{"compound": "Bi2Li3Na3", "space_group": "P-6m2", "method": "HSE06@PBE", "computed widest gap near the Fermi level [eV]": 0.606, "computed gap between filled and empty levels [eV]": 0.606}
{"compound": "HfO2", "space_group": "P42/nmc", "method": "RPBE", "computed widest gap near the Fermi level [eV]": 4.751, "computed gap between filled and empty levels [eV]": 4.751, "expt.": "HfO2 (monoclinic, P21/c): band gap 5.7 eV"}
{"compound": "Y2Te2S", "system": "sheet", "method": "rSCAN", "computed widest gap near the Fermi level [eV]": 0.978, "computed gap between filled and empty levels [eV]": 0.978}
{"compound": "silicon (Si)", "space_group": "I4_1/amd", "system": "under -0.8% of biaxial strain in the (001) plane", "method": "LDA", "computed widest gap near the Fermi level [eV]": 0.511, "computed gap between filled and empty levels [eV]": 0.511, "expt.": "unstrained Si (crystalline, Fd-3m): band gap 1.1 eV"}